Simulation summary

## (10-11) ilmenite ZnSnO3 surface, film 8.7 angstroms in thickness
HSE06 results
⟨dNN⟩: 1.977 Å
height difference between the highest and lowest nuclei in the film: 8.627 Å
shortest interatomic distance: 1.893 Å

## SrCaSi (strontium calcium silicide) in No. 216, (110)-oriented surface, film 7.8 angstroms in thickness
HSE06 results
⟨dNN⟩: 3.108 Å
height difference between the highest and lowest nuclei in the film: 5.417 Å
shortest interatomic distance: 3.033 Å

## (11-20) Nb2V2CN3 surface in No. 156, film 4.3 angstroms in thickness
r2SCAN results
⟨dNN⟩: 1.932 Å
height difference between the highest and lowest nuclei in the film: 2.942 Å
shortest interatomic distance: 1.850 Å

## ZrTi2WN2 (zirconium titanium tungsten nitride) in No. 38, (010)-oriented surface, film 13.8 angstroms in thickness
r2SCAN results
⟨dNN⟩: 2.088 Å
height difference between the highest and lowest nuclei in the film: 12.90 Å
shortest interatomic distance: 2.012 Å

## (110) intermetallic Sc3TiIr4 surface in No. 123, film 8.7 angstroms in thickness
r2SCAN results
⟨dNN⟩: 2.666 Å
height difference between the highest and lowest nuclei in the film: 6.948 Å
shortest interatomic distance: 2.505 Å

## MnFe6Ge6 in P6/mmm, (10-11) surface, 3.8 Å film
PBEsol results
⟨dNN⟩: 2.346 Å
height difference between the highest and lowest nuclei in the film: 4.245 Å
shortest interatomic distance: 2.302 Å

## Y2CuGa in P4/mmm, (110) surface, 12.1 Å film
r2SCAN results
⟨dNN⟩: 2.918 Å
height difference between the highest and lowest nuclei in the film: 9.891 Å
shortest interatomic distance: 2.785 Å

## dehydroxylated pyrophyllite (Al2Si4O11) in P-1, sheet, 1 layer
HSE06+D3 results
⟨dNN⟩: 1.627 Å
geometric thickness (center to center of the outermost atoms): 6.784 Å
unit-cell parameter a: 5.302 Å
cell length b: 8.931 Å

## Pd3AgZn in C2/m, (001) surface, 21.1 Å film
r2SCAN results
⟨dNN⟩: 2.618 Å
height difference between the highest and lowest nuclei in the film: 20.25 Å
shortest interatomic distance: 2.546 Å

## (11-20) Ce2O2S surface in No. 164, film 3.9 angstroms in thickness
PBEsol results
⟨dNN⟩: 2.278 Å
height difference between the highest and lowest nuclei in the film: 2.039 Å
shortest interatomic distance: 2.145 Å

## Bi2Te3 (bismuth telluride) in No. 62, 2D sheet, 2 monolayers
r²SCAN+D3(BJ) results
⟨dNN⟩: 2.970 Å
geometric thickness (center to center of the outermost atoms): 13.57 Å
mean interlayer spacing ⟨d⟩: 7.332 Å

## Y5PtS4 in I4/mmm, (100) surface, 5.9 Å film
r2SCAN results
⟨dNN⟩: 2.715 Å
height difference between the highest and lowest nuclei in the film: 4.101 Å
shortest interatomic distance: 2.638 Å

## (0001) intermetallic CaAu3Zn3 surface in No. 176, film 6.3 angstroms in thickness
r2SCAN results
⟨dNN⟩: 2.614 Å
height difference between the highest and lowest nuclei in the film: 5.437 Å
shortest interatomic distance: 2.506 Å

## (110) intermetallic ScRuIn surface in No. 107, film 7.1 angstroms in thickness
r2SCAN results
⟨dNN⟩: 2.692 Å
height difference between the highest and lowest nuclei in the film: 5.032 Å
shortest interatomic distance: 2.563 Å

## (010) ordered Cd0.4Hg0.4Zn0.2S surface in No. 8, film 6.1 angstroms in thickness
HSE06 results
⟨dNN⟩: 2.416 Å
height difference between the highest and lowest nuclei in the film: 4.486 Å
shortest interatomic distance: 2.270 Å

## Na4HgP2 (sodium mercury phosphide) in No. 166, (11-20)-oriented surface, film 7.5 angstroms in thickness
PBEsol results
⟨dNN⟩: 2.623 Å
height difference between the highest and lowest nuclei in the film: 5.137 Å
shortest interatomic distance: 2.378 Å

## NpO2F2 in No. 166, 2D sheet, 1-layer slab
rVV10 results
⟨dNN⟩: 2.042 Å
geometric thickness (center to center of the outermost atoms): 3.548 Å
unit-cell parameter a: 4.235 Å

## intermetallic Y4RuCu3, (110) thin film, approximately 7 Å thick, with Mn on the outermost Cu sites
PBEsol results
⟨dNN⟩: 2.868 Å
geometric thickness (center to center of the outermost atoms): 4.905 Å
shortest interatomic distance between a substituted site and the remainder of the film: 2.776 Å

## (010) intermetallic TaMn2Co3 surface in No. 65, film 18.5 angstroms in thickness
PBEsol results
⟨dNN⟩: 2.453 Å
height difference between the highest and lowest nuclei in the film: 16.55 Å
shortest interatomic distance: 2.325 Å

## LaNi2Ga in P63/mmc, (10-10) surface, 10.8 Å film
r2SCAN results
⟨dNN⟩: 2.489 Å
height difference between the highest and lowest nuclei in the film: 9.404 Å
shortest interatomic distance: 2.357 Å

## CaNbRh2 in P4/mmm, (110) surface, 4.4 Å film
r2SCAN results
⟨dNN⟩: 2.639 Å
height difference between the highest and lowest nuclei in the film: 2.709 Å
shortest interatomic distance: 2.465 Å

## ZrWMoN2 in Cc, (010) surface, 5.2 Å film
r2SCAN results
⟨dNN⟩: 2.037 Å
height difference between the highest and lowest nuclei in the film: 4.273 Å
shortest interatomic distance: 1.918 Å

## (110) intermetallic Co3Cu surface in No. 123, film 5.2 angstroms in thickness
PBEsol results
⟨dNN⟩: 2.403 Å
height difference between the highest and lowest nuclei in the film: 3.500 Å
shortest interatomic distance: 2.379 Å

## ZrPtGe (zirconium platinum germanide) in No. 62, (010)-oriented surface, film 5.9 angstroms in thickness
r2SCAN results
⟨dNN⟩: 2.576 Å
height difference between the highest and lowest nuclei in the film: 4.477 Å
shortest interatomic distance: 2.400 Å